Computed values

We ran OFR2 on rhombohedral Zr$_{2}$SnN [R3m, #160] (at the lattice parameters of Ti$_{2}$SnN) and found that its density of states within about 0.2 eV of the Fermi energy is 0.287 states/eV per atom and its average electron speed at the Fermi level is 7.125 10⁵ m/s.
When trigonal Sn$_{2}$GeSi [P3m1, #156] is calculated with DFT (LDA), the density of states within about 0.2 eV of the Fermi energy is 0.250 states/eV per atom and the average electron speed at the Fermi level is 4.462 10⁵ m/s.
When tetragonal ScNb$_{2}$Mn$_{3}$ [P4/mmm, #123] (under 8 GPa pressure) is calculated with r2SCAN-L (remark: doubtful: the cells may be in different spin or electronic states, so their differences needn't come from the stated change), the density of states within about 0.2 eV of the Fermi energy is 0.826 states/eV per atom, the DOS spin polarization near E$_{F}$ is -63.13 % and the maximum site-projected spin moment is 0.683 μB.
When tetragonal Y$_{2}$PtO$_{2}$ [I4/mmm, #139] is calculated with DFT-r2SCAN (remark: doubtful), the density of states within about 0.2 eV of the Fermi energy is 0.004 states/eV per atom.
We ran WC on ZrHf2Ru3 [P4/mmm] and found that its density of states within about 0.2 eV of the Fermi energy is 0.257 states/eV per atom.
We ran DFT-r2SCAN on tetragonal InNiSn [P4$_{2}$/mmc, #131] and found that its density of states within about 0.2 eV of the Fermi energy is 0.404 states/eV per atom.
When tetragonal HfZr$_{2}$Au [P4/mmm, #123] is calculated with HISS, the density of states within about 0.2 eV of the Fermi energy is 0.492 states/eV per atom and the average electron speed at the Fermi level is 3.436 10⁵ m/s.
We ran DFT (LDA) on tetragonal ScHfZr$_{2}$N [P4/mmm, #123] and found that its density of states within about 0.2 eV of the Fermi energy is 0.963 states/eV per atom.
When AlSn3Cu2 [Fmm2] (-3.6% uniaxial strain along [010], other dimensions held) is calculated with DFT-PBEsol, the density of states within about 0.2 eV of the Fermi energy is 0.347 states/eV per atom, the E$_{strained}$ − E$_{unstrained}$ is 11.02 meV per atom and the uniaxial stress (tension positive) is -5.527 GPa.
When tetragonal Ti$_{3}$Pd$_{5}$ [P4/mmm, #123] is calculated with optB88-vdW, the density of states within about 0.2 eV of the Fermi energy is 0.723 states/eV per atom.
When tetragonal TiRhAl$_{2}$ [P4mm, #99] is calculated with HSEsol, the density of states within about 0.2 eV of the Fermi energy is 0.520 states/eV per atom and the average electron speed at the Fermi level is 3.784 10⁵ m/s.
When cubic V$_{3}$Te [Pm$\bar{3}$m, #221] is calculated with DFT-HSE06, the density of states within about 0.2 eV of the Fermi energy is 0.546 states/eV per atom and the average electron speed at the Fermi level is 3.920 10⁵ m/s.
When cubic HfTiRu$_{2}$ [Fm$\bar{3}$m, #225] (biaxially strained by +2.4% in the (001) plane) is calculated with DFT-HSE06, the density of states within about 0.2 eV of the Fermi energy is 0.162 states/eV per atom, the average electron speed at the Fermi level is 4.840 10⁵ m/s, the E$_{strained}$ − E$_{unstrained}$ is 26.38 meV per atom and the average of the two in-plane principal stresses (tension taken as positive) is 10.99 GPa.
When hexagonal Mn$_{5}$Fe [P$\bar{6}$2m, #189] (shear strain of +1.12% between the [11$\bar{2}$0] and [1$\bar{1}$00] directions) is calculated with HISS, the density of states within about 0.2 eV of the Fermi energy is 0.512 states/eV per atom, the E$_{strained}$ − E$_{unstrained}$ is -73.47 meV per atom and the shear component of the stress tensor is -15.43 GPa.
We ran DFT-r2SCAN on orthorhombic ScLaSi$_{2}$ [Amm2, #38] and found that its density of states within about 0.2 eV of the Fermi energy is 0.715 states/eV per atom, its average electron speed at the Fermi level is 2.769 10⁵ m/s, its ħω_p (directional average) is 2.984 eV and its direction-averaged ρλ is 19.68 10⁻¹⁶ Ω m².
We ran DFT (LDA) on hexagonal Ti$_{3}$Co$_{2}$Cu$_{3}$ [P$\bar{6}$2m, #189] and found that its density of states within about 0.2 eV of the Fermi energy is 0.660 states/eV per atom.